According to r²SCAN, Cu2LiSi (Fm-3m) has a mean Li Bader volume of 2.9 Å^3, a mean Cu Bader volume of 13.8 Å^3 and a mean Si Bader volume of 15.9 Å^3.
At the r²SCAN level, Al9Mn3Y2 (Cmcm) shows a total magnetic moment per atom of 0.55 μB per atom.
According to r²SCAN, Ga2In4Sr (Cmmm) has an enthalpy of formation of -0.24 eV/atom.
At the r²SCAN level, Ru2FeSi (Fm-3m) shows a K0 of 270 GPa.
According to r²SCAN, Mo6Se8Tb Chevrel phase has an absorption cross section per unit volume of a small sphere in water from 400 to 700 nm of 6.9 μm²/μm³ and an absorption cross section per unit volume of a small sphere in water from 700 to 1350 nm of 1.4 μm²/μm³.
According to r²SCAN, Al5NiSc (P4/mmm) has a G of 77.0 GPa, a Young's modulus of elasticity of 186 GPa, a lateral contraction ratio ν of 0.21, a density of 3.52 g/cm3, a bulk modulus under hydrostatic loading of 106 GPa and a Ranganathan–Ostoja-Starzewski anisotropy index of 0.16.
At the r²SCAN+rVV10 level, Ba2PdAuBi2 (P-6m2) shows a Fermi-level density of states of 0.25 per eV per atom.
According to r²SCAN+U, Ta3W(PO4)6 (R3) has a C15 of -3.2 GPa.